Simulation summary

| crystal | space group | system | method | shortest O-Cu distance [Å] |
|---|---|---|---|---|
| Cu | Fm-3m | Ni-O pair (Ni on Cu's site and interstitial O), 108-site supercell, 1.87 Å apart, sharing 4 host neighbours, O beside 5 Cu | r2SCAN | 1.97 |